Computed values

With PBEsol+D3(BJ), we obtain for Cs2Al2N2S (C2/m, monoclinic) a volume of 19 Å3/atom.
With PBEsol, we obtain for SnGeSi4 (I-4m2, tetragonal) a formation energy per atom of 0.1 eV atom⁻¹.
Calculations on Ti2MoPt (Fm-3m, cubic) with r2SCAN yield a density of states within about 0.2 eV of the Fermi energy of 0.378 states/eV per atom, an avg. Fermi velocity vF of 3.453 10⁵ m/s, a G_VRH of 96.33 GPa, an isotropic Young's modulus in the Voigt–Reuss–Hill (VRH) scheme of 250.4 GPa, a stiffness matrix element C11 of 383.1 GPa and a stiffness matrix element C12 of 121.2 GPa.
Calculations on ZrNbMo4 (P-3m1, trigonal) (using the WNbMo4 cell parameters) with rev-vdW-DF2 yield a density of states within about 0.2 eV of the Fermi energy of 0.610 states/eV per atom.
With HSE06, we obtain for Cs2CdGeS4 (I-4) a lowest optical-branch frequency at the BZ center (negative for an imaginary mode) of 41.16 cm^-1.
Calculations on Cs2CdCl2Br2 (I4/mmm, tetragonal) with r²SCAN+D3(BJ)-ATM yield a conduction-band effective mass of 0.47 m₀.
Calculations on CsSeO4 (P-1, triclinic) with r2SCAN (remark: without LO-TO splitting) yield an ω_max(Γ) of 951 cm^-1.
With B3PW91, we obtain for MgLa2TiO6 (C2/m, monoclinic) a calculated VBM–CBM gap of 5.3 eV.